Calculated properties

[PBE+D3] tetragonal GeO2 (I4/m) (remark: doubtful: it includes the strain energy of another functional's geometry): ΔHf = -1.64 eV per atom [experiment: GeO2 (phase not stated): formation enthalpy = -138.7 kcal/mol (crystalline)]
[PBE] SnGe3Se4, 2D sheet, isotropic in-plane strain of -1.6% (remark: doubtful): valence band maximum below the vacuum level = 4.19 eV
[HSEsol] rhombohedral Sn3Si7 (R3m): computed direct gap Eg,dir = 0.684 eV
[rev-vdW-DF2] trigonal SnNbMoSe6 (P3m1), P = 8 GPa: computed electronic band gap = 0.00 eV
[r²SCAN] orthorhombic Al4P3As (Amm2), +2.4% axial strain in the [010] direction: maximum first-shell P–neighbour separation r_max = 2.413 Å, average Poisson strain = -0.604 %
[PBEsol] rhombohedral AgLi5AlSn (R3m), -0.8% axial strain in the [0001] direction: mean atomic volume = 16.5 Å³ per atom
[PBE] monoclinic Nd2Ni3Si2 (P21/c): mean atomic volume = 18.0 Å³ per atom
[GFN1-xTB (tight binding)] rhombohedral Sn2Si3Ge5 (R3m), +1.5% axial strain in the [0001] direction: energy relative to the unstrained structure = 1.827 meV atom⁻¹, uniaxial tensile stress (negative in compression) = 1.517 GPa